- InGa3Te4 (space group P3m1): r²SCAN+D3(BJ) ΔH_f -0.41 eV/atom
- Al₃La₂O₉Sc (space group No. 65): MACE-MPA-0 (machine-learned potential) ΔH_f -3.30 eV/atom
- Ge₂SSb₂Te₄ (space group No. 8): PBEsol ΔH_f -0.06 eV/atom
- ordered PbS₀.₅Se₀.₅ (space group No. 38): r²SCAN+rVV10 (remark: doubtful: it includes the strain energy of another functional's geometry) ΔH_f -0.66 eV/atom
- ordered AlP₀.₅As₀.₅ (space group No. 6): RPBE (remark: doubtful: it includes the strain energy of another functional's geometry) ΔH_f -0.57 eV/atom
- Eu10Ru6Ga3Al (space group R3): PBE+U ΔH_f -0.03 eV/atom
- ordered Hf₀.₇₅Zr₀.₂₅N (space group No. 65): MACE-MPA-0 (machine-learned potential) ΔH_f -1.80 eV/atom
- N₂SnZn (space group No. 156): PET-OMat-S (machine-learned potential) ΔH_f 0.08 eV/atom
- ordered Hf₀.₅Ti₀.₅Si (space group No. 25): PET-OMat-S (machine-learned potential) ΔH_f -0.49 eV/atom
- ordered W₀.₅Mo₀.₅Al₅ (space group No. 149): AM05+SOC (remark: doubtful: it includes the strain energy of another functional's geometry) ΔH_f -0.19 eV/atom
- Ca4Co13B4 (space group Cmmm): PBE ΔH_f 0.11 eV/atom
- MoSeTe (space group P-6m2): r²SCAN (remark: doubtful: it includes the strain energy of another functional's geometry) ΔH_f -0.49 eV/atom
- NbSnS4 (space group P-3m1): optB88-vdW ΔH_f -0.80 eV/atom
- CsI₆RbSn (space group No. 129): PBE (remark: doubtful: it includes the strain energy of another functional's geometry) ΔH_f -1.05 eV/atom
- La2ScTa (space group Pmm2): LDA ΔH_f 0.40 eV/atom
- ordered Cd₀.₂₅Hg₀.₃₇₅Zn₀.₃₇₅S (space group No. 156): PBE ΔH_f -0.47 eV/atom
- MnZn₃ (space group No. 194): revTPSS (remark: doubtful: it includes the strain energy of another functional's geometry) ΔH_f -0.04 eV/atom
- CrO₄Sr₂ (space group No. 69): r²SCAN (remark: not the ground state) ΔH_f -2.79 eV/atom
- CdN₂Ti (space group No. 166): PBE (remark: doubtful: it includes the strain energy of another functional's geometry) ΔH_f -0.48 eV/atom
- ordered Ru₂Ge₀.₅Si₀.₅ (space group No. 187): PET-OMat-S (machine-learned potential) ΔH_f -0.02 eV/atom
- O₆Si₂Ti (space group No. 5): PBEsol ΔH_f -2.91 eV/atom
- PtS₂Se₂Zr (space group No. 10): LDA ΔH_f -0.91 eV/atom
- ZrTiSi4 (space group F222): PET-OMat-S (machine-learned potential) ΔH_f -0.51 eV/atom
- AlGaInP₃ (space group No. 156): PET-OMat-S (machine-learned potential) ΔH_f -0.39 eV/atom